Computed values

When gaseous TiH(vinyl)3 (name: hydridotrivinyltitanium) is calculated with ωB97M-V//ωB97X-D3(BJ), the Ti 3d share of the extra electron's orbital in the rearranged anion is 86 %, the C 2p share of the extra electron's orbital in the rearranged anion is 11 % and the root-mean-square radius of the extra electron's orbital in the rearranged anion is 1.4 Å.